[r2SCAN+rVV10 shifted to the HSE06 gap] BaSb2S4 in Cc: computed onset above band gap = 0.12 eV, onset of direct absorption at 10 per μm = 2.80 eV, direct absorption at 589 nm = 0.00 per μm, efficiency of an ideal solar cell 0.5 μm thick by direct absorption = 10.7 %
[r2SCAN+U+rVV10] NaAgFeBr5 in C2/c: net magnetic moment = 0.00 μB per atom
[r²SCAN] Cu5Au4 in I4/mmm: plasma frequency = 7.13 eV, rms Fermi velocity = 9.80 ×10⁵ m/s, resistivity times mean free path = 10.1 ×10⁻¹⁶ Ω m², lowest plasma frequency = 6.97 eV, highest plasma frequency = 7.44 eV, resistivity times mean free path along best axis = 9.28 ×10⁻¹⁶ Ω m²
[HSE06] RbUCl5 in C2/c: computed least direct gap = 3.38 eV
[HSE06] Tl6Si2O7 in P-3: computed band gap = 2.16 eV
[r2SCAN+U] Li8Pb2Mn2O11 in P1: electrons per atom (filled shells, Pb 6s) = 1.2, band centre from the valence band top (filled shells, Pb 6s) = -7.04 eV, electrons per atom (filled shells, Pb 6p) = 1.1, band centre from the valence band top (filled shells, Pb 6p) = -3.68 eV, electrons per atom (filled shells, Mn 3d) = 4.8, band centre from the valence band top (filled shells, Mn 3d) = -4.12 eV
[r²SCAN] KPtPaS3 in Cmcm: field gradient Vzz (K) = -0.76 ×10²¹ V/m², field gradient's asymmetry (K) = 0.52, quadrupole coupling size (K) = 1.11 MHz, highest NQR line (K) = 0.582 MHz
[r²SCAN] La2Pd6Ga in P-3m1: volume = 19.0 Å³ per atom
[r2SCAN+rVV10] RbAgZrCl6 in P-31c: field gradient Vzz (Rb) = -0.73 ×10²¹ V/m², field gradient's asymmetry (Rb) = 0.00, quadrupole coupling size (Rb) = 2.36 MHz, highest NQR line (Rb) = 1.18 MHz, field gradient Vzz (Ag) = 1.29 ×10²¹ V/m², field gradient's asymmetry (Ag) = 0.00
[r²SCAN] BaPdSi2 in Cmcm: field gradient Vzz (Ba) = 3.12 ×10²¹ V/m², field gradient's asymmetry (Ba) = 0.04, quadrupole coupling size (Ba) = 17.8 MHz, highest NQR line (Ba) = 8.90 MHz, field gradient Vzz (Pd) = -3.88 ×10²¹ V/m², field gradient's asymmetry (Pd) = 0.75
[r2SCAN with spin–orbit coupling] CaMgAsBr in R-3m: r2SCAN gap with the coupling = 2.24 eV
[r2SCAN+rVV10] LaScAs in P4/nmm: field gradient Vzz (La) = -1.49 ×10²¹ V/m², field gradient's asymmetry (La) = 0.00, quadrupole coupling size (La) = 7.42 MHz, highest NQR line (La) = 1.59 MHz, field gradient Vzz (Sc) = -0.95 ×10²¹ V/m², field gradient's asymmetry (Sc) = 0.00